Q: What does HSEsol give for La on Hf's site next to Ti on Hf's site in HfSiO4 (I41/amd) (in its lowest form at each charge) (remark: not checked against measurements)?
A: The transition level ε(0/+) measured from the VBM is 0.26 eV, the pressure dependence of the (+1/0) level above E_V, d(E_T − E_V)/dP is -4 meV/GPa and the shift per unit pressure of the (+1/0) trap depth measured from the conduction band edge, E_C − E_T is 27 meV/GPa.

Q: What does HSE06 hybrid DFT give for the point defect La_Nb in B-Nb2O5 (remark: less sure for a partly filled d or f shell; a charge may not be stable; the host's gap is unsure)?
A: The transition level ε(+/2+) measured from the VBM is 1.39 eV, the transition level ε(+/2+) measured down from the CBM is 2.69 eV, the transition level ε(0/+) measured from the VBM is 1.45 eV and the transition level ε(0/+) measured down from the CBM is 2.63 eV.